First-principles data

1. HP3-silicon disulfide: LDA (remark: doubtful: it includes the strain energy of another functional's geometry) energy per atom referenced to the Ibam structure -15.95 meV/atom
2. silicon diselenide [P2$_{1}$/c]: PBEsol+D3(BJ) (remark: doubtful: it includes the strain energy of another functional's geometry) energy per atom referenced to the Ibam structure -32.91 meV/atom